DFT results

| crystal | space group | system | method | remark | S at carrier concentration 1e+18 cm⁻³ and T = 600 K [uV/K] | S at carrier concentration 1e+19 cm⁻³ and T = 600 K [uV/K] | S at carrier concentration 1e+20 cm⁻³ and T = 600 K [uV/K] | S at carrier concentration 1e+21 cm⁻³ and T = 600 K [uV/K] |
|---|---|---|---|---|---|---|---|---|
| rubidium monofluorophosphate (Rb2PO3F) | No. 62 | hole carriers | HSE06 + spin-orbit coupling | The holes are so heavy that they may hop rather than move in bands, which the calculation assumes | 772 | 573 | 375 | 175 |